hexagonal CaAu4Zn6 (P-6m2, no. 187) by r2SCAN meta-GGA -> bare conduction-electron plasma energy Ep 5.77 eV, smallest eigenvalue of the unscreened plasma frequency tensor 4.80 eV, lowest plasmon energy 10.98 eV, plasmonic figure of merit −ε′/ε″ at 633 nm 1.4, solar absorptance αs (opaque) 19 %, luminous transmittance T_lum for a 10 nm thin film 25 %
Nb4Mo11B20 (Immm) by r2SCAN meta-GGA -> plasma frequency ωp 5.27 eV, rms electron group velocity at EF 5.31 ×10⁵ m/s, λ × ρ0 10.3 ×10⁻¹⁶ Ω m², lowest free-carrier plasma energy 4.10 eV, ωp,max 5.91 eV, product of bulk resistivity and mean free path (ρ0λ) along the optimal axis 8.30 ×10⁻¹⁶ Ω m²
tetragonal La2AuZn3Al4 (P-4m2, no. 115) by r2SCAN meta-GGA -> mean atoms-in-molecules (AIM) charge on La 1.45 e, mean atoms-in-molecules (AIM) charge on Au -2.21 e, mean atoms-in-molecules (AIM) charge on Zn -1.30 e, mean atoms-in-molecules (AIM) charge on Al 0.80 e
cubic MnCoRhSb (F-43m, no. 216) by r2SCAN meta-GGA -> D(EF) with spin-orbit interaction 0.19 per eV per atom
Ti4Ta2Zn3C3 (C2/c) by r2SCAN meta-GGA -> carbon 2p occupation number per atom 3.4, occupied C 2p band center relative to the Fermi level -4.00 eV
BaMgGa3 (I-4m2) by r2SCAN meta-GGA -> barium 5p occupation number per atom 5.9, occupied Ba 5p band center relative to the Fermi level -13.49 eV, gallium 4s occupation number per atom 1.3, occupied Ga 4s band center relative to the Fermi level -6.25 eV, gallium 4p occupation number per atom 2.6, occupied Ga 4p band center relative to the Fermi level -2.44 eV
trigonal TlNiInCl6 (P312, no. 149) by r2SCAN+U+rVV10 shifted to the HSE06 gap -> optical absorption edge at 1 μm⁻¹ (direct transitions only) 4.02 eV, computed absorption onset relative to the band gap 0.20 eV, optical absorption edge at 10 μm⁻¹ (direct transitions only) 4.82 eV, linear absorption coefficient (direct transitions, 589 nm) 0.00 per μm, ideal solar conversion efficiency of a 0.5 micron thick PV cell without phonon-assisted absorption 0.0 %
monoclinic Cs2Mg3I8 (C2/m, no. 12) by r2SCAN+rVV10 -> mean atoms-in-molecules (AIM) charge on Cs 0.83 e, mean atoms-in-molecules (AIM) charge on Mg 1.68 e, mean atoms-in-molecules (AIM) charge on I -0.84 e